Computed values

- hydroxylated α-cristobalite SiO2(101) (single silanols, 4.9 OH/nm²), band of the Si-O stretch of O bonded to Hf and Si (mixed with the Hf-O stretch of O bonded to Hf and Si; one mode per cell) at the reacting site before the step Hf-O-H* + Ti(OMe)4 → Hf-O-Ti(OMe)3* + MeOH (earlier: HfCl4 binds at O-H and loses Cl as HCl, then H2O replaces the grafted group's Cl with OH, releasing HCl (three times)), supercell cross-section 1.6 nm²: r²SCAN+rVV10 (remark: such values missed their lab check in r2SCAN+rVV10) harmonic wavenumber 1051 cm-1, harmonic wavenumber with D in place of H 1045 cm-1